According to transition-state theory on optB88-vdW//r²SCAN+rVV10, MoOF4 adsorbed on a full inhibitor layer of (dimethylamino)trimethylsilane (bound by SiMe3(NMe2) + H* → SiC3H9* + C2H7N; 2.7 per nm²) on amorphous Al₂O₃ with 7.2 OH per 100 Å² of surface (in-plane cell area 1.11 nm²) (remark: not checked against measurements; one patch of a glass that a learned potential made; the slab has a lower form; with estimated vibrations) has an Arrhenius activation energy of molecular desorption at 400 °C of 0.67 eV, a log10 of the first-order rate constant for molecular desorption in s⁻¹ at 250 °C of 10.5, a log10 of the first-order rate constant for molecular desorption in s⁻¹ at 400 °C of 12.0 and a log10 of the first-order rate constant for molecular desorption in s⁻¹ at 550 °C of 12.9.
According to transition-state theory on optB88-vdW//r²SCAN+rVV10, WCl5 adsorbed on a full inhibitor layer of acetylacetone (enol) (bound by Hacac + NH2* → C5H7O2* + NH3; 3.4 per nm²), less one molecule per cell, on a-Si₃N₄ with 4.3 NH₂/nm² and 4.3 NH/nm² (in-plane cell area 1.16 nm²) (remark: not checked against measurements; one patch of a glass that a learned potential made; the slab has a lower form; with estimated vibrations) has an Arrhenius activation energy of molecular desorption at 400 °C of 1.88 eV, a log10 of the first-order rate constant for molecular desorption in s⁻¹ at 250 °C of 0.9, a log10 of the first-order rate constant for molecular desorption in s⁻¹ at 400 °C of 4.9 and a log10 of the first-order rate constant for molecular desorption in s⁻¹ at 550 °C of 7.5.
At the transition-state theory on r²SCAN+rVV10 level, methoxo(methyl)bis(methylcyclopentadienyl)hafnium adsorbed on a full inhibitor layer of bis(dimethylamino)dimethylsilane (bound by SiMe2(NMe2)2 → SiC4H12N* + C2H6N*; 1.3 per nm²) on clean W(110) (in-plane cell area 1.48 nm²) (remark: not checked against measurements; with estimated vibrations) shows an Arrhenius activation energy of molecular desorption at 250 °C of 0.68 eV, a log10 of the frequency factor for molecular desorption in s⁻¹ at 250 °C of 18.8, a log10 of the first-order rate constant for molecular desorption in s⁻¹ at 150 °C of 10.6 and a log10 of the first-order rate constant for molecular desorption in s⁻¹ at 250 °C of 12.2.
At the transition-state theory on ωB97M-V//r²SCAN+rVV10 level, HfCl4 adsorbed on Si(100)-2×1 fully covered by H–Si–Si–OH dimers with the same orientation along the row (in-plane cell area 1.18 nm²) (remark: not checked against measurements) shows an Arrhenius activation energy of molecular desorption at 250 °C of 1.33 eV, a log10 of the first-order rate constant for molecular desorption in s⁻¹ at 150 °C of 1.7, a log10 of the first-order rate constant for molecular desorption in s⁻¹ at 250 °C of 4.8, a log10 of the first-order rate constant for molecular desorption in s⁻¹ at 350 °C of 6.8 and a log10 of the first-order rate constant for molecular desorption in s⁻¹ at 450 °C of 8.3.
At the transition-state theory on r²SCAN+rVV10 level, tetrakis(dimethylamido)zirconium adsorbed on TiN(111) surface with a full O monolayer at bulk-continuation N sites, one in three O present as O-H (in-plane cell area 0.93 nm²) (remark: not checked against measurements; a lower, reacted state exists) shows an Arrhenius activation energy of molecular desorption at 250 °C of 0.57 eV, a log10 of the frequency factor for molecular desorption in s⁻¹ at 250 °C of 18.4, a log10 of the first-order rate constant for molecular desorption in s⁻¹ at 150 °C of 11.6 and a log10 of the first-order rate constant for molecular desorption in s⁻¹ at 250 °C of 12.9.
According to transition-state theory on r²SCAN+rVV10, HfCl4 adsorbed on a full inhibitor layer of 3-hexyne (bound by hexyne → C6H9* + ½ H2; 3.3 per nm²) on bare Mo(110) (1.54 nm² cell) (remark: not checked against measurements; with estimated vibrations) has an Arrhenius activation energy of molecular desorption at 250 °C of 0.41 eV, a log10 of the frequency factor for molecular desorption in s⁻¹ at 250 °C of 16.5, a log10 of the first-order rate constant for molecular desorption in s⁻¹ at 150 °C of 11.6 and a log10 of the first-order rate constant for molecular desorption in s⁻¹ at 250 °C of 12.5.
According to transition-state theory on r²SCAN+rVV10, MoCl5 adsorbed on a full inhibitor layer of trimethoxy(phenyl)silane (bound by SiPh(OMe)3 + H* → SiC8H11O2* + CH4O; 2.1 per nm²), less one molecule per cell, on amorphous SiO₂ with 4.1 OH per 100 Å² of surface (in-plane cell area 1.45 nm²) (remark: not checked against measurements; one patch of a glass that a learned potential made; the reference layer relaxed to a lower form; the slab has a lower form; with estimated vibrations) has an Arrhenius activation energy of molecular desorption at 400 °C of 1.17 eV, a log10 of the frequency factor for molecular desorption in s⁻¹ at 400 °C of 17.6, a log10 of the first-order rate constant for molecular desorption in s⁻¹ at 250 °C of 6.3, a log10 of the first-order rate constant for molecular desorption in s⁻¹ at 400 °C of 8.8 and a log10 of the first-order rate constant for molecular desorption in s⁻¹ at 550 °C of 10.4.
According to transition-state theory on HSE06-D3(BJ)//r²SCAN+rVV10, tricarbonyl(trimethylenemethane)ruthenium adsorbed on a full inhibitor layer of ethanol (bound by EtOH + OH* → C2H5O* + H2O; 5.9 per nm²), less one molecule per cell, on amorphous HfO₂ with 6.7 OH per 100 Å² of surface (in-plane cell area 1.19 nm²) (remark: not checked against measurements; one patch of a glass that a learned potential made; with estimated vibrations) has an Arrhenius activation energy of molecular desorption at 250 °C of 0.57 eV, a log10 of the first-order rate constant for molecular desorption in s⁻¹ at 150 °C of 10.7, a log10 of the first-order rate constant for molecular desorption in s⁻¹ at 250 °C of 12.0 and a log10 of the first-order rate constant for molecular desorption in s⁻¹ at 350 °C of 12.9.
At the transition-state theory on r²SCAN+rVV10 level, RuO4 adsorbed on a full inhibitor layer of methanesulfonic acid (bound by MeSO3H → CH3SO3* + ½ H2; 5.7 per nm²) on clean Ru(0001) (in-plane cell area 1.57 nm²) (remark: not checked against measurements; each molecule is taken to wait as the bound ion; the adsorbed precursor is ionized, so this holds only at about one per cell; with estimated vibrations) shows an Arrhenius activation energy of molecular desorption at 250 °C of 1.52 eV, a log10 of the frequency factor for molecular desorption in s⁻¹ at 250 °C of 15.4, a log10 of the first-order rate constant for molecular desorption in s⁻¹ at 150 °C of -2.7, a log10 of the first-order rate constant for molecular desorption in s⁻¹ at 250 °C of 0.8 and a log10 of the first-order rate constant for molecular desorption in s⁻¹ at 350 °C of 3.1.
At the transition-state theory on optB88-vdW//r²SCAN+rVV10 level, H2 adsorbed on AlN(0001), with NH2 on three in four of the top Al atoms and NH3 on the rest, carrying the product of Mo(CO)6 → Mo(CO)5* + CO (1.00 nm² cell) (remark: not checked against measurements; the polar slab has an unscreened field) shows an Arrhenius activation energy of molecular desorption at 250 °C of 0.02 eV, a log10 of the first-order rate constant for molecular desorption in s⁻¹ at 150 °C of 11.5, a log10 of the first-order rate constant for molecular desorption in s⁻¹ at 250 °C of 11.6, a log10 of the first-order rate constant for molecular desorption in s⁻¹ at 350 °C of 11.6 and a log10 of the first-order rate constant for molecular desorption in s⁻¹ at 450 °C of 11.6.
According to transition-state theory on rev-vdW-DF2//r²SCAN+rVV10, MoO2Cl2 adsorbed on a full inhibitor layer of trimethoxy(propyl)silane (bound by Si(nPr)(OMe)3 → SiC5H13O2* + CH3O*; 1.3 per nm²), less one molecule per cell, on bare C54-TiSi2(001) (1.57 nm² cell) (remark: not checked against measurements; the slab has a lower form; with estimated vibrations) has an Arrhenius activation energy of molecular desorption at 400 °C of 4.50 eV, a log10 of the first-order rate constant for molecular desorption in s⁻¹ at 250 °C of -25.5, a log10 of the first-order rate constant for molecular desorption in s⁻¹ at 400 °C of -15.8 and a log10 of the first-order rate constant for molecular desorption in s⁻¹ at 550 °C of -9.7.
According to transition-state theory on r²SCAN+rVV10, bis(ethylcyclopentadienyl)ruthenium adsorbed on a full inhibitor layer of 3-hexyne (bound by hexyne → C6H9* + ½ H2; 3.4 per nm²), less one molecule per cell, on clean Co(0001) (in-plane cell area 1.47 nm²) (remark: not checked against measurements; with estimated vibrations) has an Arrhenius activation energy of molecular desorption at 250 °C of 0.71 eV, a log10 of the frequency factor for molecular desorption in s⁻¹ at 250 °C of 18.2, a log10 of the first-order rate constant for molecular desorption in s⁻¹ at 150 °C of 9.8, a log10 of the first-order rate constant for molecular desorption in s⁻¹ at 250 °C of 11.4 and a log10 of the first-order rate constant for molecular desorption in s⁻¹ at 350 °C of 12.5.
According to transition-state theory on r²SCAN+rVV10, tricarbonyl(trimethylenemethane)ruthenium adsorbed on a full inhibitor layer of butanethiol (bound by BuSH + OH* → C4H9S* + H2O; 2.7 per nm²) on amorphous TiO₂ with 4.1 OH per 100 Å² of surface (in-plane cell area 1.46 nm²) (remark: not checked against measurements; one patch of a glass that a learned potential made; with estimated vibrations) has an Arrhenius activation energy of molecular desorption at 250 °C of 0.64 eV, a log10 of the frequency factor for molecular desorption in s⁻¹ at 250 °C of 17.6, a log10 of the first-order rate constant for molecular desorption in s⁻¹ at 150 °C of 9.9, a log10 of the first-order rate constant for molecular desorption in s⁻¹ at 250 °C of 11.4 and a log10 of the first-order rate constant for molecular desorption in s⁻¹ at 350 °C of 12.3.
At the transition-state theory on rev-vdW-DF2//r²SCAN+rVV10 level, HfCl4 adsorbed on amorphous Si2N2O with 1.7 NH2, 3.4 OH and 3.4 NH per nm² (1.18 nm² cell) (remark: not checked against measurements; includes a surface proton's move; one patch of a glass that a learned potential made; the slab has a lower form) shows an Arrhenius activation energy of molecular desorption at 250 °C of 1.53 eV, a log10 of the first-order rate constant for molecular desorption in s⁻¹ at 150 °C of -0.5, a log10 of the first-order rate constant for molecular desorption in s⁻¹ at 250 °C of 3.0, a log10 of the first-order rate constant for molecular desorption in s⁻¹ at 350 °C of 5.4 and a log10 of the first-order rate constant for molecular desorption in s⁻¹ at 450 °C of 7.1.
At the transition-state theory on HSE06-D3(BJ)//r²SCAN+rVV10 level, (dimethylamino)trimethylsilane adsorbed on hydroxylated rutile SnO2(110), with 4.7 terminal OH and 4.7 bridging OH per nm² (in-plane cell area 1.29 nm²) (remark: not checked against measurements; a lower, reacted state exists; sensitive to the slab's thickness) shows an Arrhenius activation energy of molecular desorption at 250 °C of 0.72 eV, a log10 of the first-order rate constant for molecular desorption in s⁻¹ at 150 °C of 9.1, a log10 of the first-order rate constant for molecular desorption in s⁻¹ at 250 °C of 10.8, a log10 of the first-order rate constant for molecular desorption in s⁻¹ at 350 °C of 11.9 and a log10 of the first-order rate constant for molecular desorption in s⁻¹ at 450 °C of 12.6.
According to transition-state theory on r²SCAN+rVV10, bis(cyclopentadienyl)ruthenium adsorbed on bare Cu(111) (0.88 nm² cell) has an Arrhenius activation energy of molecular desorption at 250 °C of 0.71 eV, a log10 of the frequency factor for molecular desorption in s⁻¹ at 250 °C of 15.9, a log10 of the first-order rate constant for molecular desorption in s⁻¹ at 150 °C of 7.4, a log10 of the first-order rate constant for molecular desorption in s⁻¹ at 250 °C of 9.0, a log10 of the first-order rate constant for molecular desorption in s⁻¹ at 350 °C of 10.1 and a log10 of the first-order rate constant for molecular desorption in s⁻¹ at 450 °C of 10.9.